With r2SCAN+rVV10, we obtain for a surface Ru atom (bonded to 6 Al and 4 Ru, and to C of the adsorbate; 0.1 Å above the adsorbate-free surface's top heavy atom) beside reacted SiMe3(OMe) (split into C3H9OSi (on Al and Ru) and CH3 (on Al and Ru)) on clean (110) surface of RuAl (coverage 1.00 per nm²) (remark: other products may be lower) a minimum Ru–Al bond length of 2.57 angstrom, a maximum Ru–Al bond length of 2.65 angstrom, a shortest Ru–Ru bond length of 2.95 angstrom, a longest Ru–Ru bond length of 3.03 angstrom and a Ru–C bond length to the adsorbate of 2.27 angstrom.